Calculated properties

We ran PBE+U on Ba₃CoO₄F in I4/mcm and found that its formation energy is -2.8 eV atom⁻¹.